{"compound": "NH2NH adsorbed on Ru(10-15)", "method": "rev-vdW-DF2", "shortest adsorbate-to-substrate N–Ru bond distance [Å]": 2.12, "intramolecular N–H bond length of the adsorbed species [Å]": 1.03, "intra-adsorbate N–N bond length [Å]": 1.45}